First-principles data

compound, space group, case, functional, calculated bandgap [eV]
Y3PdAg2, P4/mmm, "(110) surface, 5.0 Å film", HSEsol, 0.00
IrBa, P63/mmc, "(11-20) face, 7.9 Å film", DFT-r2SCAN, 0.00
Zn2AgCu3Ge2Se8, C2, -, DFT-HSE06, 0.78
Cd4HgS5, Imm2, "(100) surface, 8.3 Å film", DFT-HSE06, 2.39
Au6Si, R-3, -, HSEsol, 0.00
Ru5Rh, Cm, "(010) surface, 8.1 Å film", DFT-r2SCAN, 0.00
PtSeS, P3m1, -, HSE06+D3(BJ), 0.43
Sn2InPd2RhY3, Amm2, -, DFT-PBEsol, 0.00
AlIn4N2As3, R3m, "(11-20) face, 7.8 Å film", HSE12, 1.23
RhLa2, R-3m, "(11-20) face, 8.5 Å film", optPBE-vdW, 0.00
HgAsP, R3m, "(11-20) surface, 8.7 Å film", DFT-HSE06, 0.37
ZnAgCuSiTe4, C2, -, LMBJ, 0.67
Mg5SeS3Te, Cm, -, DFT-HSE06, 2.72
Ga6NP3As2, Pm, -, mTASK, 0.22
YMnGe, -, "(001) film, about 14 Å thick (on the ordered crystal's own axes), with Ga for the outermost Y", DFT-HSE06, 0.00
PtNiS2, I4122, -, DFT-PBEsol, 0.00
Cu7Ag3, P4/mmm, "(101) face, 11.2 Å film", optPBE-vdW, 0.00
SnGe2Se6, C2/c, -, M06-SX, 2.47
BaIrP, Cmce, "(001) surface, 7.7 Å film", DFT-HSE06, 0.34
Sr2Bi2O2S3, C2/m, "(010) surface, 7.9 Å film", DFT-HSE06, 2.78
GaNi4Fe3, Fmmm, -, DFT-HSE06, 0.00
CsAlTe2, I4/mcm, -, DFT-HSE06, 2.77
RuLa2Si, R3m, "(11-20) face, 10.4 Å film", MVS, 0.00
HfBaSe3, Cmcm, "(001) face, 5.2 Å film", DFT-HSE06, 2.01